Computed values

1. GaAlB2N4 (R3m), +1% biaxial strain in the (0001) plane: HLE17 calculated band gap 3.89 eV
2. chromium iron iridium nitride (Cr3Fe3Ir2N2) (Fmmm): hybrid DFT (HSE06) calculated band gap 0.00 eV
3. Ga3AsBi2 (P3m1), on the lattice of Ga3AsSb2: DFT-PBEsol calculated band gap 0.00 eV
4. intermetallic Pt2Cu (C2/c), in the Al2Cu lattice: HSE12 calculated band gap 0.00 eV
5. ZnO (P63mc), -0.5% biaxial strain in the (11-20) plane: GW (G0W0 from r2SCAN) calculated band gap 2.22 eV [observed: unstrained ZnO (hexagonal, P63mc): band gap 3.3 eV]
6. magnesium zinc selenide (MgZnSe2) (P-4m2), (001) in-plane biaxial strain of +2.25%: DFT-PBEsol calculated band gap 1.59 eV
7. 2H-CuAlO2 (P63/mmc), at 8 GPa: DD-RSH-CAM calculated band gap 4.42 eV
8. K2GeH6 (P-3m1), in the K2SiH6 lattice: DFT (r2SCAN) calculated band gap 1.13 eV
9. HgZn5S3Te3 (P3m1): DFT (r2SCAN) calculated band gap 0.00 eV
10. Y3ScO6 (R-3), -1% uniaxial strain along [11-20]: HISS calculated band gap 7.02 eV
11. rubidium sodium hydride (RbNa2H3) (Immm), under uniaxial strain of -0.75% in the [001] direction: hybrid DFT (HSE06) calculated band gap 4.05 eV
12. LaTiNO2 (I212121): DFT (r2SCAN) calculated band gap 1.60 eV
13. CuAl3P2Se2 (P-4m2), +2% biaxial strain in the (001) plane: hybrid DFT (HSE06) calculated band gap 1.90 eV
14. strontium sulfide (Sr6S5) (C2/m), in the Ca6S5 lattice: N12 calculated band gap 0.00 eV
15. intermetallic ZnLaSn (P4/nmm): hybrid DFT (HSE06) calculated band gap 0.00 eV
16. cesium tungsten bromide (CsWBr6) (R-3m), (0001) in-plane biaxial strain of +4.5%: hybrid DFT (HSE06) calculated band gap 0.00 eV